{"compound": "Sb in place of one Ru atom 4.2 Å below the Ru(0001) surface", "method": "rev-vdW-DF2", "height h of Sb above the top atoms of the bare surface [Å]": -4.18, "Sb displacement from the ideal lattice site [Å]": 0.01, "Sb–Ru nearest-neighbour distance [Å]": 2.73, "q_Bader(Sb) [e]": 0.43, "maximal displacement magnitude among host atoms [Å]": 0.11}
{"compound": "Sb-substituted NiSi2(111) (Si-terminated, one Si → Sb, site depth 4.6 Å)", "method": "rev-vdW-DF2", "height h of Sb above the top atoms of the bare surface [Å]": -4.54, "Sb displacement from the ideal lattice site [Å]": 0.07, "Sb–Ni nearest-neighbour distance [Å]": 2.48, "Sb–Si nearest-neighbour distance [Å]": 2.81, "q_Bader(Sb) [e]": 0.31, "maximal displacement magnitude among host atoms [Å]": 0.20}
{"compound": "Sb in place of one Si atom 0.5 Å below the Si-terminated tetragonal MoSi2(112) surface", "method": "rev-vdW-DF2", "height h of Sb above the top atoms of the bare surface [Å]": 0.01, "Sb displacement from the ideal lattice site [Å]": 0.48, "Sb–Si nearest-neighbour distance [Å]": 2.81, "Sb–Mo nearest-neighbour distance [Å]": 2.83, "q_Bader(Sb) [e]": -0.07, "maximal displacement magnitude among host atoms [Å]": 0.56}
{"compound": "single Sb dopant replacing a host atom 2.2 Å under the Ir(111) surface", "method": "rev-vdW-DF2", "height h of Sb above the top atoms of the bare surface [Å]": -2.08, "Sb displacement from the ideal lattice site [Å]": 0.10, "Sb–Ir nearest-neighbour distance [Å]": 2.73, "q_Bader(Sb) [e]": 1.05, "maximal displacement magnitude among host atoms [Å]": 0.12}
{"compound": "Sb in place of one Si atom 4.4 Å below the Si-terminated C54-TiSi2(111) surface", "system": "axes a < b < c", "method": "rev-vdW-DF2", "remark": "the clean surface is partly reconstructed", "height h of Sb above the top atoms of the bare surface [Å]": -4.32, "Sb displacement from the ideal lattice site [Å]": 0.07, "Sb–Ti nearest-neighbour distance [Å]": 2.63, "Sb–Si nearest-neighbour distance [Å]": 2.64, "q_Bader(Sb) [e]": -0.49, "maximal displacement magnitude among host atoms [Å]": 0.25}
{"compound": "single Sb-for-W substitution 5.1 Å under the terminating Si plane of tetragonal WSi2(112)", "method": "rev-vdW-DF2", "height h of Sb above the top atoms of the bare surface [Å]": -4.89, "Sb displacement from the ideal lattice site [Å]": 0.24, "Sb–Si nearest-neighbour distance [Å]": 2.72, "Sb–W nearest-neighbour distance [Å]": 3.05, "q_Bader(Sb) [e]": 0.14, "maximal displacement magnitude among host atoms [Å]": 0.39}
{"compound": "Sb-substituted CoSi2(111) (Si-terminated, one Si → Sb, site depth 1.5 Å)", "method": "rev-vdW-DF2", "remark": "metastable, as the impurity lies lower away from the site", "height h of Sb above the top atoms of the bare surface [Å]": -1.40, "Sb displacement from the ideal lattice site [Å]": 0.06, "Sb–Co nearest-neighbour distance [Å]": 2.41, "Sb–Si nearest-neighbour distance [Å]": 2.75, "q_Bader(Sb) [e]": 0.34, "maximal displacement magnitude among host atoms [Å]": 0.20}
{"compound": "Sb-substituted PtSi(011) (Si-terminated, one Si → Sb, site depth 1.9 Å)", "system": "lattice constants ordered b < a < c", "method": "rev-vdW-DF2", "remark": "run without spin, though it may be magnetic; metastable, as the impurity lies lower away from the site", "height h of Sb above the top atoms of the bare surface [Å]": -1.86, "Sb displacement from the ideal lattice site [Å]": 0.07, "Sb–Pt nearest-neighbour distance [Å]": 2.60, "Sb–Si nearest-neighbour distance [Å]": 2.97, "q_Bader(Sb) [e]": 0.71, "maximal displacement magnitude among host atoms [Å]": 0.25}
{"compound": "single Sb dopant replacing a host atom 2.2 Å under the Ti(0001) surface", "method": "rev-vdW-DF2", "remark": "magnetic, but relaxed without spin", "height h of Sb above the top atoms of the bare surface [Å]": -2.26, "Sb displacement from the ideal lattice site [Å]": 0.10, "Sb–Ti nearest-neighbour distance [Å]": 2.83, "q_Bader(Sb) [e]": -1.61, "maximal displacement magnitude among host atoms [Å]": 0.13}